According to HSE12s, AgTl2AsTe2 (I-4m2) has a density of states within about 0.2 eV of the Fermi energy of 0.033 states/eV per atom.